DFT results

Compound & Symmetry & Case & Theory & Remark & Result \\
\hline
non-crystalline CaMgSi$_{2}$O$_{6}$ & - & one H2 molecule, energetically preferred site in one glass model, centered 2.6 Å from the nearest atom of the unperturbed network, closest approach H–O at 2.42 Å & r²SCAN on r²SCAN+rVV10 geometries & not checked against measurements; a learned potential made the glass & energy of solution from the gas phase (negative if energetically favourable) -0.10 eV \\
initially bare cubic TaN(100), after replacing 2.6 N per nm² by 3 Cl each & - & removal of one surface atom as TaCl5(g), 0.77 nm² cell & RPBE//r²SCAN+rVV10 & not checked against measurements; an upper bound; r2SCAN+rVV10's magnetism here may be an artefact; the starting surface has a lower form & energy required for removal at the least strongly held site found, any ligands being taken from the surface 3.39 eV \\
amorphous In2O3 & - & O atom (bonded to 4 In; 2.65 Å from the defect) at interstitial H (charge -1; as H on metal; nearest metals In at 1.9 Å, In at 2.0 Å, In at 2.8 Å, In at 3.0 Å and In at 3.3 Å) & HSE06 on r²SCAN geometries & such values missed their lab check; a learned potential made the glass; usually not the lowest form at this charge & C_Q(¹⁷O) 2.60 MHz \\
Ru & P6$_{3}$/mmc, hexagonal & Cl-O complex (off-center substitutional Cl at the Ru site, interstitial O), 96-site supercell, Cl–O distance 3.02 Å, no shared host neighbors, Cl coordinated by 3 Ru and O by 4 Ru & PBEsol on rescaled r²SCAN geometries & not checked against measurements; may include binding to the vacancy beside Cl; the interaction reaches far, so further shells and periodic images may matter & E$_{b}$ (positive if bound) 0.252 eV \\